Simulation summary

| formula | symmetry | case | observed | theory | remark | result |
|---|---|---|---|---|---|---|
| orthorhombic MgZn2O3 | Cmc21 | Al(Zn) (site 2 of 2), 1 of 8 replaced | - | DFT (PBE) | - | cell length a 3.293 angstrom; unit-cell parameter b 17.00 angstrom; c-axis lattice parameter 5.261 angstrom; avg. dopant–NN distance (4 neighbors) 1.820 angstrom; relative change in mean atomic volume -0.009 % |
| cubic Cs3CoF6(1 1 0) | Fm-3m | 6.8 Å thick film | - | DFT (PBE) | not the ground state | extent of the slab's atomic coordinates along the surface normal 4.969 angstrom |
| ScYN2 | C2 | - | - | DFT (PBE) | - | V/N 13.2 A^3/atom |
| Heusler TiAlRu2 | Fm-3m | neutral v(Ti), 32-atom supercell, referenced to the pure elements | - | PET-MAD-S 1.6 (machine-learned potential) | - | defect formation energy 5.69 eV |
| scheelite LuVO4 | - | neutral Va(V), 24-atom supercell | - | DFT (PBEsol) | - | net magnetic moment of the simulation cell (spin only) 5 Bohr magnetons; highest spin moment of any atom 0.563 Bohr magnetons |
| hexagonal TaWTe4 | P-6m2 | - | - | DFT-LDA | doubtful | density of electronic states g(E) within roughly 0.4 eV on either side of the Fermi level 0.446 states/eV per atom |
| monoclinic NiAgCu4 | Cm | - | - | EAM (force field) | doubtful: it relaxed to a cell whose proportions differ from the given one's by over 8% | wavenumber of the lowest-lying optical phonon at the Brillouin zone centre (negative if imaginary) 99.88 cm-1 |
| tetragonal Fe3Co2Ni(1 1 0) | P4/mmm | 8.1 Å thick film | - | DFT (PBE) | - | mean nearest-neighbor separation 2.408 angstrom; extent of the slab's atomic coordinates along the surface normal 6.293 angstrom; shortest interatomic distance 2.363 angstrom |
| orthorhombic HfGeW2O10 | Pmm2 | - | - | PET-OMat-S (machine-learned potential) | - | V/N 13.1 A^3/atom |
| orthorhombic MgCd2ZnS4 | Amm2 | - | - | MACE-MPA-0 (machine-learned potential) | - | V/N 25.2 A^3/atom |
| Pd3P2S8 | P-3m1 | - | - | PBE+D3(BJ) | - | E_f -0.37 eV atom⁻¹ |
| wurtzite AlAs(10-10) | - | 10.4 Å thick film | - | DFT (PBEsol) | - | mean nearest-neighbor separation 2.423 angstrom; extent of the slab's atomic coordinates along the surface normal 8.620 angstrom; shortest interatomic distance 2.361 angstrom |
| tetragonal CaCo2P2(1 0 0) | I4/mmm | 7.6 Å thick film | - | DFT (r2SCAN) | - | net magnetization 0.00 μ_B/atom |
| hexagonal Ti2AlN | P63/mmc | - | - | DFT (PBEsol) | - | density of electronic states g(E) within roughly 0.4 eV on either side of the Fermi level 0.443 states/eV per atom |
| Li6VBr8 | Fm-3m | - | - | PET-OMat-S (machine-learned potential) | - | V/N 22.3 A^3/atom |
| hexagonal Sr3CrN3(0001) | P63/m | 7.9 Å thick film | - | DFT (PBEsol) | doubtful | work function Φ 2.52 eV |
| orthorhombic CoNi3Si8 | Pmmm | neutral Ni(i), 24-atom supercell | - | DFT (PBEsol) | - | density of electronic states g(E) within roughly 0.4 eV on either side of the Fermi level 0.240 states/eV per atom |
| trigonal AuCdSn2 | P-3m1 | neutral Au(Cd), 36-atom supercell | - | DFT (PBEsol) | - | density of electronic states g(E) within roughly 0.4 eV on either side of the Fermi level 0.371 states/eV per atom |
| tetragonal CaPd2As2 | I4/mmm | - | - | PET-OMat-S (machine-learned potential) | - | V/N 19.5 A^3/atom |
| trigonal Hf2ZrC3 | P-3m1 | neutral C(i), 24-atom supercell | - | optB88-vdW | - | density of electronic states g(E) within roughly 0.4 eV on either side of the Fermi level 0.166 states/eV per atom |
| tetragonal PbSnTe2 | P4/mmm | - | - | DFT (PBE) | - | V/N 34.2 A^3/atom |
| Zr2S2TeSe | - | free-standing 2D crystal | - | hybrid DFT (HSE06) | - | theoretical band gap 0.53 eV |
| tetragonal RbFe2As2(1 0 1) | I4/mmm | 7.2 Å thick film | - | DFT (PBEsol) | - | mean nearest-neighbor separation 2.521 angstrom; extent of the slab's atomic coordinates along the surface normal 6.101 angstrom; shortest interatomic distance 2.264 angstrom |
| Cs3RbO4 | C2 | - | - | DFT (PBEsol) | - | average electronic part of the relative permittivity 3.172; directionally averaged long-wavelength refractive index 1.781 |
| hexagonal NbSe2 | P63/mmc | - | - | vdW-DF-cx | doubtful: it includes the strain energy of another functional's geometry | E_f -0.87 eV atom⁻¹ |
| B2 AlPt | Pm-3m | - | AlPt (P213): density 12.8 g/cm³ (X-ray) | DFT (PBEsol) | - | cell length a 3.060 angstrom; ρ_calc 12.87 g/cm3; mean nearest-neighbor separation 2.650 angstrom; shortest interatomic distance 2.650 angstrom |
| InScO3 | C2/m | (001) surface, 6.6 Å film | - | DFT (PBEsol) | - | EA 3.82 eV |
| rhombohedral ScTlSe2(11-20) | R-3m | 7.8 Å thick film | - | DFT (PBE) | - | EA 3.24 eV |
| orthorhombic Hf2TeSO10 | Pmc21 | - | - | DFT (PBE) | - | mean nearest-neighbour (NN) distance of tellurium for a coordination number of 4 1.809 angstrom |
| monoclinic TaMoO4(0 0 1) | P21/c | 5.0 Å thick film | - | DFT (PBE) | - | density of electronic states g(E) within roughly 0.2 eV on either side of the Fermi level 0.532 states/eV per atom |
| monoclinic W3MoTe8 | Pm | neutral v(Te) (site 8 of 8), 24-atom supercell, referenced to the pure elements | - | optB88-vdW | doubtful: it includes the strain energy of another functional's geometry | defect formation energy 1.88 eV |
| PtNiSiGe | P21 | - | - | DFT-LDA | - | V/N 13.8 A^3/atom |